Calculated properties

formula; symmetry; theory; result
cubic Ba2CoNpO6; #225; r2SCAN+U shifted to the HSE06 gap; "n_∞ 2.23; high-frequency relative permittivity 4.96; n(589 nm) 2.33; Abbe coefficient 15; photon energy hν at the 1 per micron onset of direct absorption 3.40 eV; theoretical offset of the absorption onset above the band gap 0.33 eV"
triclinic Lu2Ge2O7; #2; r2SCAN shifted to the HSE06 gap; "n_∞ 1.87; high-frequency relative permittivity 3.48; n(589 nm) 1.89; static electronic birefringence 0.053; birefringence (λ = 589 nm) 0.055; Abbe coefficient 53"